Simulation summary

La2YCu6 (P6/mmm) | DFT (r2SCAN) | plasma frequency: 4.88 eV | rms Fermi velocity: 5.50 ×10⁵ m/s | resistivity times mean free path: 12.1 ×10⁻¹⁶ Ω m² | lowest plasma frequency: 4.28 eV | highest plasma frequency: 5.15 eV | resistivity times mean free path along best axis: 11.3 ×10⁻¹⁶ Ω m²